Within GGA-PBEsol, AlGaSSeTe (space group Cc, monoclinic) is found to have a median energy of optical transitions of 4.986 eV and a formation energy referenced to the Cc phases of Ga$_{2}$SeSTe and Al$_{2}$SeSTe of 8.551 meV per atom.

Within MGGAC, 2H-silicon carbide (space group P6$_{3}$mc, hexagonal) is found to have a median energy of optical transitions of 8.647 eV.

S$_{4}$TiZr (space group C2/c, monoclinic) was studied in HSE06+D3, where its median energy of optical transitions equals 4.613 eV.

Se$_{4}$SnZn$_{2}$ (space group P$\bar{4}$2m, tetragonal) was studied in HSE06+BSE, where its median energy of optical transitions equals 4.847 eV.

Within HSE, IrAsTe (space group P213) is found to have a median energy of optical transitions of 4.616 eV.

Within GGA-PBEsol, MoO$_{16}$W$_{3}$Zr$_{2}$ (space group P1, triclinic) is found to have a median energy of optical transitions of 6.337 eV and a formation energy referenced to the C2/c phases of ZrMo$_{2}$O$_{8}$ and ZrW$_{2}$O$_{8}$ of 2.678 meV per atom.

Within TASK, ramsdellite titania is found to have a median energy of optical transitions of 6.800 eV.

Within HSE, Zr2TiPd3GeSi2 (space group Imm2) is found to have a median energy of optical transitions of 3.221 eV.

AsAu$_{2}$KSe$_{4}$ (space group I222, orthorhombic) was studied in GGA-PBEsol, where its median energy of optical transitions equals 3.325 eV.

BiPRh$_{2}$S$_{2}$ (space group P2$_{1}$, monoclinic) was studied in PBE0, where its median energy of optical transitions equals 4.060 eV.

Within PBE0, CsH$_{4}$K$_{3}$S$_{2}$Se$_{2}$ (space group P1, triclinic) is found to have a median energy of optical transitions of 9.598 eV.

Within CAM-B3LYP, AsMgSe$_{3}$ (space group R$\bar{3}$, rhombohedral) is found to have a median energy of optical transitions of 8.921 eV.

chalcopyrite CdGeP2 (space group I-42d) was studied in r²SCAN, where its median energy of optical transitions equals 4.071 eV.

Sn4MgZnO6 (space group Pm) was studied in DD-RSH-CAM, where its median energy of optical transitions equals 5.203 eV.

CsAsF$_{4}$ (cesium tetrafluoroarsenate(III)) (space group C2, monoclinic) was studied in B1WC, where its median energy of optical transitions equals 13.66 eV.

Within BEEF-vdW, CaP (calcium monophosphide) (space group P$\bar{6}$2m, hexagonal) is found to have a median energy of optical transitions of 4.070 eV.